aqueous [Cu(CN)4]³⁻, tetrahedral, singlet, ligand bound by 4 C; ligand, in any protonation state: cyanide by B3LYP-D4/C-PCM with no outer waters => bond length from Cu to the ligand's C 2.031 Å